Calculated properties

At the RPBE ΔSCF on r2SCAN+rVV10 geometries level, a Cl atom (bonded to Si, and to Ru of the surface) of intact adsorbed SiMe2Cl2 on (0001) face of ruthenium with 25% of its hcp hollows filled by oxygen in a 2×2 superstructure (surface coverage 0.99 nm⁻²) (remark: its lab check passed, but had no case like this; at best metastable, as a reacted form is lower) shows a core-level Cl 2p3/2 binding energy (from the Fermi level, calibrated to one measured line) of 199.69 eV. According to r2SCAN+rVV10, a P atom (bonded to 3 H, and to Cu of the surface) of intact adsorbed PH3 on pristine copper (111) substrate (surface coverage 1.14 nm⁻²) has a bond length P-H of 1.41 Å, a bond length P-Cu (to the surface) of 2.22 Å and a height above the adsorbate-free surface's top heavy atom of 2.3 Å. At the r2SCAN-D4/SMD//B3LYP-D4 level, Si–N bond cleavage by HF₂⁻ at Si(OH)₂-NH in the Si(OH)₂NH(SiH₂NH)₂ ring (silicon nitride cluster model) in aqueous solution (microsolvated by 3 extra waters, 1 mol/L etchant, associative route) (remark: this method missed its lab check) shows a Gibbs energy of the reactant complex relative to the separated reactants (25 °C) of 7.1 kJ/mol, a Gibbs energy of the first transition state relative to the separated reactants (Si-F forms, 25 °C) of 51.3 kJ/mol, a Gibbs energy of the intermediate relative to the separated reactants (adduct, 25 °C) of 1.3 kJ/mol, a Gibbs energy of the second transition state relative to the separated reactants (Si-N breaks, 25 °C) of 0.1 kJ/mol and a Gibbs energy of the product complex relative to the separated reactants (25 °C) of -49.7 kJ/mol. According to rev-vdW-DF2, the band of the antisymmetric C-H stretch of CH3 bonded to Si (2 modes per cell) at the reacting site after the step O-H* + SiMe2(NMe2)2 → O-SiMe(NMe2)2* + CH4 on hydroxylated α-cristobalite SiO₂(101) (single silanols, 4.9 OH/nm²) (lateral cell size 1.6 nm²) (remark: not checked against measurements; the product may have lower forms) has an infrared intensity (per cell, field normal to the surface) of 4.8 km/mol. According to r2SCAN+rVV10, the short-circuited Pt/o-ZrO₂/Pt heterostructure (polar Pca2_1 phase, all layers (111)-oriented) (6 cation planes thick, fcc Pt strained to fit the film, abrupt single-domain model, polarization counted from cubic fluorite, at the interface that the polarization points away from) (remark: not checked against measurements) has an areal density of contacts from the film's O to the electrode's Pt of 6.6 per nm², a shortest length of contacts from the film's O to the electrode's Pt of 2.01 Å, a mean length of contacts from the film's O to the electrode's Pt of 2.09 Å, an areal density of contacts from the film's Zr to the electrode's Pt of 21.9 per nm², a shortest length of contacts from the film's Zr to the electrode's Pt of 3.07 Å and a mean length of contacts from the film's Zr to the electrode's Pt of 3.40 Å. According to a collision-limit estimate on CCSD(T)//PBE0-D3(BJ), the gas-phase reaction InMe2(OMe) → InMe2 + OMe (remark: not checked against measurements) has a log10 of an upper bound on the high-pressure rate constant in s⁻¹ (200 °C) of -18.5, a log10 of an upper bound on the high-pressure rate constant in s⁻¹ (300 °C) of -12.0 and a log10 of an upper bound on the high-pressure rate constant in s⁻¹ (400 °C) of -7.4. At the ωB97M-V//ωB97X-D3(BJ) level, the gas-phase dissociation Si(NMe2)3(OiPr)⁺ → Si(NMe2)3⁺ + OiPr (remark: not checked against measurements) shows a dissociation energy at 0 K of 2.90 eV. At the ωB97M-V//ωB97X-D3(BJ) level, the gas-phase protolysis Ir(acac)3 + HCl → Ir(acac)2Cl + Hacac (Hacac: acetylacetone (enol), acac: acetylacetonate) shows a Eckart tunneling factor at the highest transition state (100 °C) of 1, a Eckart tunneling factor at the highest transition state (200 °C) of 1, a Eckart tunneling factor at the highest transition state (300 °C) of 1 and a Eckart tunneling factor at the highest transition state (400 °C) of 1.